With DFT-r2SCAN, we obtain for Hf3RhCu2Al3 (P-62m, no. 189) an absorptive part ε_2 of the interband dielectric function averaged from 800 to 2500 nm of 30.
With DFT-r2SCAN, we obtain for ScTiAl2 (P4/mmm) (remark: metallic, and in good metals electrons carry most of the heat) a Pugh ratio (K/G) of 1.63, a speed of sound (longitudinal) of 6.93 km s⁻¹, a transverse acoustic velocity of 4.03 km s⁻¹, a Debye-averaged speed of sound of 4.47 km s⁻¹, a Debye temperature (Θ_D) of 511 K and a κ_min of 1.2 W/m-K.
With DFT-r2SCAN, we obtain for Ba2Sr6Ni (Fm-3m) an electronic DOS at the Fermi energy of 0.69 per eV per atom.
With r2SCAN+rVV10, we obtain for Cs2TcI2Br4 (I4/mmm, no. 139) a calculated energy band gap of 1.53 eV.